First-principles data

TaCoB [Pnma, orthorhombic], NSP calculation by r2SCAN → modulus of elasticity in shear 179 GPa, E-modulus 449 GPa
Nb₂CBi₂ [P3̄m1, trigonal] by r2SCAN → modulus of elasticity in shear 24 GPa, E-modulus 59 GPa
NaAgS [Fddd, orthorhombic] by PBE → modulus of elasticity in shear 9 GPa, E-modulus 26 GPa
Lu₇Ni₂Te₂ [Imm2, orthorhombic] by r2SCAN → modulus of elasticity in shear 37 GPa, E-modulus 93 GPa
TaNi₂Be [Fm3̄m, cubic] by r2SCAN → modulus of elasticity in shear 9 GPa, E-modulus 28 GPa
pseudobrookite-type Sc₂TiO₅ by r2SCAN → modulus of elasticity in shear 70 GPa, E-modulus 185 GPa
RbNaCrO₄ [Cc, monoclinic] by r2SCAN → modulus of elasticity in shear 8 GPa, E-modulus 22 GPa
VNiP [P6̄2m, hexagonal] by r2SCAN → modulus of elasticity in shear 117 GPa, E-modulus 295 GPa
EuB₃O₆ [R3, rhombohedral] by r2SCAN → modulus of elasticity in shear 102.3 GPa, E-modulus 254 GPa
Li₆UO₆ [R3̄m, rhombohedral] by r2SCAN → modulus of elasticity in shear 42 GPa, E-modulus 108 GPa
NaMgAlF₆ [P2₁, monoclinic] by r2SCAN → modulus of elasticity in shear 43 GPa, E-modulus 104 GPa
LaCu₄Si₂ [Cmmm, orthorhombic] by r2SCAN → modulus of elasticity in shear 65.9 GPa, E-modulus 167 GPa